DFT results

Experimentally, Mg2Si (Fm-3m) has a formation enthalpy of -63.59 kJ/mol (cubic). Mg2Si (Fm-3m) was studied in DFT-PBEsol, where its formation energy equals -0.16 eV per atom.